Calculated properties

formula  system  functional  remark  ionisation energy (mean of both faces) [eV]  electron affinity (mean of both faces) [eV]  calculated band gap (counting any surface states) [eV]
vacuum-separated ZrO₂ (001) slab containing 6 cation planes and constructed from the tetragonal structure (space group P42/nmc)  indexed on a 3.6 × 3.6 × 5.2 Å cell, with 1 × (O replaced by 2 F) on each face per 26 Å² cell  one-shot HSE06 on r2SCAN+rVV10 orbitals and geometries  not checked against measurements; the film left that phase as it relaxed, and what it became depends on the search; the k-mesh can miss a band edge  9.06  3.25  5.80